Calculated properties

With r²SCAN, we obtain for a Zr3GaC2(0001) slab (P6_3/mmc) an adsorption energy of O by r2SCAN of -3.558 eV.